First-principles data

Crystal, Space group, Method, Compression modulus [GPa]
HfMn6Ge6, P6/mmm, r²SCAN, 147
Au2Sc2Sn, #127, r²SCAN, 105